{"formula": "LaY4As5", "sg": "C2/m, monoclinic", "case": "(110)-oriented surface, slab thickness = 7.8 Å", "xc": "DFT-r2SCAN", "electron affinity (EA) [eV]": 3.46}
{"formula": "Ca3InN3", "sg": "P6_3/m, hexagonal", "case": "(0001)-oriented surface, slab thickness = 7.5 Å", "xc": "DFT (LDA)", "electron affinity (EA) [eV]": 3.53}
{"formula": "RbScO2", "case": "(110) slab, approximately 10 Å thick, indexed in the ordered unit cell, with K on the outermost Rb sites", "xc": "HISS", "electron affinity (EA) [eV]": 1.22}
{"formula": "ZrRhAs", "sg": "F-43m, cubic", "case": "(110)-oriented surface, slab thickness = 10.7 Å", "xc": "r2SCAN+rVV10", "electron affinity (EA) [eV]": 3.84}
{"formula": "Na2Cu2ZrS4", "sg": "C2/m, monoclinic", "case": "(001)-oriented surface, slab thickness = 13.0 Å", "xc": "DFT-r2SCAN", "electron affinity (EA) [eV]": 2.48}
{"formula": "Tb2O2Te", "sg": "I4/mmm", "case": "(101) surface, 3.7 Å film", "xc": "DFT-PBEsol", "electron affinity (EA) [eV]": 3.03}
{"formula": "NaN3", "sg": "R-3m", "case": "(11-20) surface, 10.9 Å film", "xc": "DFT (LDA)", "electron affinity (EA) [eV]": 1.67}
{"formula": "WMoSe2Te2", "sg": "Cm", "case": "sheet, 2 layers", "xc": "HSE06+D3", "electron affinity (EA) [eV]": 3.68}
{"formula": "SnPt3S2Se6", "sg": "Pm, monoclinic", "case": "free-standing 2D crystal, 2L", "xc": "DFT (LDA)", "remark": "doubtful", "electron affinity (EA) [eV]": 5.13}
{"formula": "IrPTe", "sg": "P2_13, cubic", "case": "(001)-oriented surface, slab thickness = 9.0 Å", "xc": "DFT-PBEsol", "electron affinity (EA) [eV]": 4.72}
{"formula": "Cr2InCl6", "sg": "P-31m", "case": "(11-20) surface, 12.4 Å film", "xc": "HISS", "remark": "doubtful: this k-mesh is coarse for a metal", "electron affinity (EA) [eV]": 5.40}
{"formula": "CdZnSSe", "sg": "Pmn2_1, orthorhombic", "case": "(100)-oriented surface, slab thickness = 8.1 Å", "xc": "DFT-HSE06", "electron affinity (EA) [eV]": 3.66}
{"formula": "ZrTaN3", "sg": "Pnma", "case": "(100) surface, 8.6 Å film", "xc": "r2SCAN+D3(BJ)-ATM", "electron affinity (EA) [eV]": 4.65}
{"formula": "ordered In0.5Ga0.5Se", "sg": "Pmma, orthorhombic", "case": "free-standing 2D crystal, 2L", "xc": "DFT (LDA)", "electron affinity (EA) [eV]": 4.71}
{"formula": "RbSb", "sg": "P21/c", "case": "(010) surface, 7.2 Å film", "xc": "DFT-HSE06", "electron affinity (EA) [eV]": 2.52}
{"formula": "SrTaF7", "sg": "P2_1/m, monoclinic", "case": "(010)-oriented surface, slab thickness = 10.8 Å", "xc": "HSE12s", "electron affinity (EA) [eV]": 3.42}